DFT results

Pb4H6Cl10Si4 in P-1 (at 3 GPa) was studied in PET-MAD-S 1.6+D3(BJ) (machine-learned potential), where its atomic volume equals 20.5 Å^3/atom. Sc₃As₂S in P-3m1, #164 was studied in DFT (r2SCAN), where its atomic volume equals 19.7 Å^3/atom. Within DFT (PBEsol), VRuPd₂ in P4/mmm, #123 is found to have an atomic volume of 13.7 Å^3/atom. Al3Ga3Sb4As2 in P3m1 was studied in DFT (PBEsol), where its atomic volume equals 26.8 Å^3/atom. PtPd₃Te₂Se₆ in P1, #1 was studied in DFT (r2SCAN), where its atomic volume equals 21.8 Å^3/atom. Within mBEEF, PbTiTeO6 in P-6c2 is found to have an atomic volume of 14.2 Å^3/atom. Sc₃HfAg₄ in P4/mmm, #123 was studied in DFT (r2SCAN), where its atomic volume equals 19.8 Å^3/atom. Ga₂Al₄N₃P₃ in Cm, #8 (-1% biaxial strain in the (100) plane) was studied in DFT (r2SCAN), where its atomic volume equals 14.8 Å^3/atom. NbMoWPt₂Si₆ in P1, #1 was studied in DFT (PBEsol), where its atomic volume equals 14.3 Å^3/atom. Within BEEF-vdW, Nb₄Ag in I4/m, #87 is found to have an atomic volume of 18.4 Å^3/atom. MgCd₂S₃ in P3m1, #156 was studied in PBEsol+D3, where its atomic volume equals 23.7 Å^3/atom. Mn₃Fe₂Ni in P3m1, #156 was studied in DFT (r2SCAN), where its atomic volume equals 13.3 Å^3/atom. DyOF in R-3m, #166 was studied in DFT (PBEsol), where its atomic volume equals 13.0 Å^3/atom. Tl3WO3F3 in R3 (at 8 GPa) was studied in DFT (r2SCAN), where its atomic volume equals 15.9 Å^3/atom. Within DFT (r2SCAN), MnCr₂SiSe₆ in R3, #146 is found to have an atomic volume of 20.5 Å^3/atom. Within hybrid DFT (HSE06), Mg₃Al₂S₅Se in R3, #146 is found to have an atomic volume of 23.5 Å^3/atom.